Computed values

- Mg4Sc5Ni (space group P4/mmm), -1% uniaxial strain along [001]: r2SCAN+rVV10 volume 21.6 Å³/atom
- cubic Cu$_{4}$As$_{6}$N$_{12}$O (space group #217), pressure: 6 GPa: GGA-PBEsol density of states within about 0.4 eV of the Fermi level 0.541 states/eV per atom, spin polarisation near the Fermi level -10.72 %, largest spin moment on one atom 0.194 μB
- trigonal Pd$_{2}$ScTe$_{3}$ (space group #164): rVV10 density of states within about 0.4 eV of the Fermi level 0.508 states/eV per atom
- monoclinic Sr$_{3}$MoO$_{6}$ (space group #12): GGA-PBEsol calculated band gap 2.20 eV